With r2SCAN, we obtain for Ba6RhAgAu2 (R3) a Ba 5p PDOS per atom integrated over occupied states of 6.0, a normalized first moment of the occupied Ba 5p projected density of states about EF of -14.24 eV, a Rh 4d PDOS per atom integrated over occupied states of 9.1, a normalized first moment of the occupied Rh 4d projected density of states about EF of -1.74 eV, an Ag 4d PDOS per atom integrated over occupied states of 9.9 and a normalized first moment of the occupied Ag 4d projected density of states about EF of -4.93 eV. With r²SCAN+rVV10, we obtain for triclinic C10H9Cl2HgN3 (P-1) a formation energy relative to the convex hull of 244 meV per atom, an energy of cohesion of 4.75 eV atom⁻¹, a ρ of 2.63 g/cm³ and a ΔEf with SOC of -0.117 eV atom⁻¹.